Computed values

## InAlO3 [P6_3/mmc]
DFT (PBE) results
remark: without LO-TO splitting
highest phonon wavenumber at q = 0 (without LO–TO splitting): 738 cm⁻¹

## GaAl3P4 [Cm], on the lattice of GaAl3As4
DFT (PBEsol) results
remark: without LO-TO splitting
highest phonon wavenumber at q = 0 (without LO–TO splitting): 377 cm⁻¹

## SrCaTiSnO6 [Pmmm]
MACE-MPA-0 (machine-learned potential) results
remark: without LO-TO splitting
highest phonon wavenumber at q = 0 (without LO–TO splitting): 781 cm⁻¹

## Pb2HfTiO6 [P4mm], started as Cm
DFT (PBE) results
remark: without LO-TO splitting
highest phonon wavenumber at q = 0 (without LO–TO splitting): 747 cm⁻¹

## SrPbTiSnO6 [Pmm2]
MACE-MPA-0 (machine-learned potential) results
remark: without LO-TO splitting
highest phonon wavenumber at q = 0 (without LO–TO splitting): 717 cm⁻¹

## Ba2ZrPbO6 [P4/mmm], ε_biax = -1.2% in the (001) plane
SevenNet-l3i5 (machine-learned potential) results
remark: without LO-TO splitting
highest phonon wavenumber at q = 0 (without LO–TO splitting): 628 cm⁻¹

## Hf2TiVO8 [P2]
MACE-MPA-0 (machine-learned potential) results
remark: without LO-TO splitting
highest phonon wavenumber at q = 0 (without LO–TO splitting): 736 cm⁻¹

## Al4As3P [P-43m]
DFT (PBEsol) results
remark: without LO-TO splitting
highest phonon wavenumber at q = 0 (without LO–TO splitting): 389 cm⁻¹

## K2AuBi [F-43m]
PET-MAD-S 1.6 (machine-learned potential) results
remark: without LO-TO splitting
highest phonon wavenumber at q = 0 (without LO–TO splitting): 145 cm⁻¹

## CsCl-type SmCd [Pm-3m]
r2SCAN meta-GGA results
remark: without LO-TO splitting
highest phonon wavenumber at q = 0 (without LO–TO splitting): 104 cm⁻¹

## In3P2As [Cm]
GFN1-xTB (tight binding) results
remark: without LO-TO splitting
highest phonon wavenumber at q = 0 (without LO–TO splitting): 341 cm⁻¹

## NiCuAl2 [P4/mmm]
SevenNet-0 (machine-learned potential) results
remark: doubtful: it relaxed to a cell whose proportions differ from the given one's by over 8%; without LO-TO splitting
highest phonon wavenumber at q = 0 (without LO–TO splitting): 303 cm⁻¹